Crystal  Case  Theory  Remark  Reaction energy per HCl taken up by the bare film (negative if exothermic) [eV]
a free-standing (101) film of 5 cation layers cut from tetragonal (P42/nmc) HfO2  indexed on a 3.6 × 3.6 × 5.2 Å cell, with 1 HCl taken up on each face per 45 Å² cell  PBEsol on r2SCAN+rVV10 geometries  not checked against measurements; the bare film is only metastable  -1.962